In-doped antipolar orthorhombic Pbca HfO2 with 6.25% In on the cation sites and 1.56% charge-compensating O vacancies on the O sites, 0% biaxial strain relative to the polar phase's (111) plane, lowest-energy orientation for this phase, one Hf30In2O63 SQS cell
functional: r²SCAN+rVV10
mean Bader charge on In atoms: 2.02 e
mean Bader charge on Hf atoms: 2.73 e
mean Bader charge on O atoms: -1.36 e